Calculated properties

formula & case & functional & remark & result \\
\hline
dissociation step *SiFCH$_3$ → *CH$_3$ + *SiF on the (0001) facet of Ti$_5$Si$_3$ terminated by both Si and Ti & - & optB88-vdW//rev-vdW-DF2 & the same calculation in rev-vdW-DF2 missed its lab check; the program warned about an electronic state & activation energy from the adsorbed reactant 1.43 eV \\
reaction Al(CH3CH(CH2)CH3)Cl* → Al(CH3CH(CH2)CH3)* + Cl* on Al/Cu-terminated η2-CuAl(001) (axes b < c < a) & - & r²SCAN+rVV10//rev-vdW-DF2 & the same calculation in rev-vdW-DF2 missed its lab check & activation energy from the adsorbed reactant 0.68 eV \\
splitting of surface-bound SiH$_3$N(CH$_3$)$_2$ into adsorbed SiH$_2$N(CH$_3$)$_2$ and one hydrogen adatom on the silicon-terminated (10$\bar{1}$2) face of TaSi$_2$ precovered with 6.5 iodine atoms per square nanometer & 1.53 nm² cell & RPBE//rev-vdW-DF2 & the surface itself rearranges; an adsorbed state may be short-lived; it may split as it lands; the search may have missed a lower arrangement of the layer; the reactant is unbound in this method, so this means little & activation energy from the adsorbed reactant 3.10 eV \\
dissociation step *CH$_2$C(CH$_2$)NCCH$_2$ → *CH$_2$CNCCH$_2$ + *CH$_2$ on the (110) facet of CoSi$_2$ terminated by both Co and Si & - & r²SCAN+rVV10//rev-vdW-DF2 & the same calculation in rev-vdW-DF2 missed its lab check & activation energy from the adsorbed reactant 1.38 eV \\
reaction SiH$_3$CH$_3$* → CH$_3$* + SiH$_3$* on Si-terminated NbSi$_2$(10$\bar{1}$2) precovered with 7.8 CH$_3$O per nm² & 1.53 nm² cell & optB88-vdW//rev-vdW-DF2 & the same calculation in rev-vdW-DF2 missed its lab check on clean surfaces' barriers; the surface itself rearranges; an adsorbed state may be short-lived; the layer rearranges into a higher form than its reference, and a lower one may exist; only an estimate, as no saddle converged & activation energy from the adsorbed reactant 2.47 eV \\
the reaction AlCl3* → AlCl2* + Cl* on Al/Co-terminated CoAl(110) precovered with 14.3 Al per nm² & 0.91 nm² cell & r²SCAN+rVV10//rev-vdW-DF2 & the same calculation in rev-vdW-DF2 missed its lab check on clean surfaces' barriers; the slab's lower magnetic state isn't used & activation energy from the adsorbed reactant 0.21 eV; apparent activation energy relative to the gas-phase reactant -2.15 eV \\
dissociation step *CHCCHCHCHC → *CHCCH + *CHCHC on the (100) facet of TiN terminated by both N and Ti & - & RPBE//rev-vdW-DF2 & - & activation energy from the adsorbed reactant 1.59 eV \\
the reaction CH3C* → CH3* + C* on Ir(100) & - & rev-vdW-DF2 & this method missed its lab check & activation energy from the adsorbed reactant 1.44 eV \\
CH$_3$CH$_2$I(ads) → CH$_3$CHI(ads) + H(ads) on Mo(110) at a Cl precoverage of 8.9 nm⁻² & 1.12 nm² cell & r²SCAN+rVV10//rev-vdW-DF2 & the same calculation in rev-vdW-DF2 missed its lab check on clean surfaces' barriers; the layer rearranges into a higher form than its reference, and a lower one may exist & activation energy from the adsorbed reactant 1.83 eV; reverse reaction barrier with respect to separately adsorbed products 0.55 eV; apparent activation energy relative to the gas-phase reactant 1.45 eV \\
HCHO* → CH$_2$* + O* on Rh(111) precovered with 3.0 CH$_2$CHCH$_2$/nm² & 1.01 nm² cell & RPBE//rev-vdW-DF2 & - & activation energy from the adsorbed reactant 1.16 eV; reverse reaction barrier with respect to separately adsorbed products 1.17 eV; E$_{TS}$(covered) − E$_{TS}$(clean), both relative to the gas phase 0.35 eV \\
AlHI* → AlI* + H* step on Al-terminated D0₂₃-ZrAl$_3$(110) & - & RPBE//rev-vdW-DF2 & - & activation energy from the adsorbed reactant 0.26 eV \\
the reaction Co(Me-amd)2* → Co(CH3NC(CH3)NCH2)(Me-amd)* + H* on Co/Si-terminated CoSi(100) precovered with 6.4 Cl per nm² & 1.56 nm² cell, Me-amd: N,N'-dimethylacetamidinate & RPBE//rev-vdW-DF2 & the barrier may be far too high, as the path may not begin at the reactant's lowest pose; the surface itself rearranges; the layer rearranges into a higher form than its reference, and a lower one may exist; the barrier may be too low, as DFT didn't follow the whole path; the reactant is unbound in this method, so this means little & activation energy from the adsorbed reactant 1.08 eV \\
reaction Sc(Me-amd)Cp2* → ScCp2* + Me-amd* on Al/Sc-terminated Al3Sc(111) precovered with 2.0 (Cp) per nm² & 2.03 nm² cell, Me-amd: N,N'-dimethylacetamidinate & r²SCAN+rVV10//rev-vdW-DF2 & the same calculation in rev-vdW-DF2 missed its lab check on clean surfaces' barriers; the barrier may be too high, as the path starts above the reactants' lowest state; the layer rearranges into a higher form than its reference, and a lower one may exist; DFT didn't follow the whole path & activation energy from the adsorbed reactant 2.84 eV; apparent activation energy relative to the gas-phase reactant 1.79 eV \\
the reaction Al(CH3)3* → Al(CH3)2* + CH3* on Al-terminated Al3Ta(110) precovered with 17.2 Al per nm² & 1.4 nm² cell & RPBE//rev-vdW-DF2 & the surface itself rearranges & activation energy from the adsorbed reactant 0.25 eV; reverse reaction barrier with respect to separately adsorbed products 0.30 eV; apparent activation energy relative to the gas-phase reactant 0.28 eV \\
dissociation of adsorbed CH$_3$C(CH$_3$)CH$_3$ into adsorbed CH$_3$C(CH$_2$)CH$_3$ and H on N-covered, Si-terminated tetragonal WSi$_2$(112) (7.2 N nm⁻²) & 1.24 nm² cell & rev-vdW-DF2 & this method missed its lab check on clean surfaces' barriers; the surface itself rearranges & activation energy from the adsorbed reactant 1.69 eV; reverse reaction barrier with respect to separately adsorbed products 1.38 eV; E$_{TS}$(covered) − E$_{TS}$(clean), both relative to the gas phase -0.08 eV \\
reaction SiClN(C(CH$_3$)(NCH(CH$_3$)$_2$))(CH(CH$_3$)$_2$)* → iPr-amd* + SiCl* on Ni/Si-terminated NiSi(010) (axes b < a < c) & iPr-amd: N,N'-diisopropylacetamidinate & r²SCAN+rVV10//rev-vdW-DF2 & the same calculation in rev-vdW-DF2 missed its lab check; the surface itself rearranges & activation energy from the adsorbed reactant 0.42 eV \\
the reaction CHNCH* → CHNC* + H* on Pt(111) & - & r²SCAN+rVV10//rev-vdW-DF2 & the same calculation in rev-vdW-DF2 missed its lab check & activation energy from the adsorbed reactant 0.84 eV \\
MoCl* → Mo* + Cl* on Mo$_3$Si(110), Si termination, O precoverage 5.9 nm⁻² & 1.35 nm² cell & rev-vdW-DF2 & this method missed its lab check on clean surfaces' barriers; the barrier may be too high, as the path starts above the reactants' lowest state; the layer rearranges into a higher form than its reference, and a lower one may exist & activation energy from the adsorbed reactant 1.12 eV; E$_{TS}$(covered) − E$_{TS}$(clean), both relative to the gas phase -0.03 eV \\
reaction Ti(CH$_3$)Cl$_3$* → TiCl$_3$* + CH$_3$* on Si-terminated C54-TiSi$_2$(111) precovered with 17.6 H per nm² & 1.36 nm² cell & r²SCAN+rVV10//rev-vdW-DF2 & the same calculation in rev-vdW-DF2 missed its lab check on clean surfaces' barriers; the surface itself rearranges; the layer rearranges into a higher form than its reference, and a lower one may exist; it may split as it lands; the layer has a lower arrangement that the search missed; the barrier may be far too high, as the path may not begin at the reactant's lowest pose; the search may have missed a lower arrangement of the layer; may include a further rebuilding of the surface; only an estimate, as no saddle converged & activation energy from the adsorbed reactant 0.81 eV \\
the reaction N2O* → N2* + O* on Ru(0001) precovered with 2.0 CH2CHCHCH2 per nm² & 1.02 nm² cell & RPBE//rev-vdW-DF2 & - & activation energy from the adsorbed reactant 0.17 eV; reverse reaction barrier with respect to separately adsorbed products 3.04 eV; apparent activation energy relative to the gas-phase reactant -0.19 eV \\
reaction Ir(PF$_3$)* → Ir* + PF$_3$* on Si-terminated IrSi(011) (axes b < a < c) precovered with 16.5 Si per nm² & 1.57 nm² cell & rev-vdW-DF2 & this method missed its lab check on clean surfaces' barriers; the surface itself rearranges; the layer rearranges into a higher form than its reference, and a lower one may exist; only an estimate, as no saddle converged & activation energy from the adsorbed reactant 1.22 eV \\
formation of ring-opened SiHN(CH$_2$CH(CH$_3$)(O))(CH$_3$)$_2$* from cyclo[CH(CH$_3$)CH$_2$N(CH$_3$)$_2$SiHO]* on Ni(111) & - & rev-vdW-DF2 & this method missed its lab check & activation energy from the adsorbed reactant 1.28 eV \\
reaction Al(CH3CH(CH2)CH3)(iPr-amd)* → Al(iPr-amd)* + CH3CH(CH2)CH3* on Al/Cu-terminated θ-CuAl2(101) & iPr-amd: N,N'-diisopropylacetamidinate & optB88-vdW//rev-vdW-DF2 & the same calculation in rev-vdW-DF2 missed its lab check & activation energy from the adsorbed reactant 0.73 eV \\
reaction SiH3SiH2* → SiH3* + SiH2* on Ni-terminated δ-Ni2Si(100) (axes b < a < c) precovered with 13.4 Si per nm² & 1.05 nm² cell & rev-vdW-DF2 & this method missed its lab check on clean surfaces' barriers; the surface itself rearranges & activation energy from the adsorbed reactant 1.44 eV; reverse reaction barrier with respect to separately adsorbed products 1.82 eV \\